Simulation summary

When a layer of atomic H on the Co/Si-terminated CoSi(100) surface (10.3 H atoms/nm²) is calculated with BEEF-vdW on rescaled rev-vdW-DF2 geometries (remark: the same calculation in rev-vdW-DF2 missed its lab check on pure metals; the clean slab may be magnetic; metastable, as a structure with two adatoms bonded lies lower), the mean adsorption energy per H atom (H taken from gaseous ½ H2, negative if exothermic) is -0.08 eV.
We ran RPBE on rescaled rev-vdW-DF2 geometries on a layer of atomic H on the Rh(111) surface (14.2 H atoms/nm²) (remark: the same calculation in rev-vdW-DF2 missed its lab check on pure metals) and found that its mean adsorption energy per H atom (H taken from gaseous ½ H2, negative if exothermic) is -0.34 eV.